First-principles data

Formula & Case & Method & Remark & Harmonic frequency ω [1/cm] \\
\hline
a-SiO$_2$ surface at a coverage of 4.1 OH/nm² & band of the umbrella of CH3 bonded to C (one mode per cell) at the reacting site before the step O-H* + O-Si(nPr)Cl2* → (O)2Si(nPr)Cl* + HCl (earlier: Si(nPr)Cl3 binds at O-H and loses Cl as HCl), in-plane cell area of 1.5 nm² & PBEsol & such values missed their lab check in r2SCAN+rVV10; one small patch, and a learned potential made the glass & 1339 \\